Simulation summary

crystal  system  functional  remark  isotropic hyperfine interaction with the oxygen-17 nucleus [MHz]  ¹⁷O anisotropic hfi parameter (A∥ − a)/2 [MHz]
monoclinic HfO2  tellurium-on-oxygen substitution (Te_{O}), charge +1, spin 1/2, on the O site with 3 Hf at a mean 2.08 Å, about C1 symmetry, nucleus: O with 3 Hf at 2.04 to 2.29 Å, 2.63 Å from the atom with the most spin  r2SCAN on HSE06 geometries  this charge is never the stable one; in a test radical the isotropic part was over 25% off the all-electron value  -28.2  -16.8
corundum (Al2O3)  fluorine–hafnium defect pair (F_{O}–Hf_{Al}), charge +1, spin 1/2, about C1 symmetry, nucleus: O with 3 Al at 1.81 to 1.96 Å and 1 Hf at 2.12 Å, 2.12 Å from the atom with the most spin  r2SCAN on HSE06 geometries  in a test radical the isotropic part was over 25% off the all-electron value  -35.0  -8.16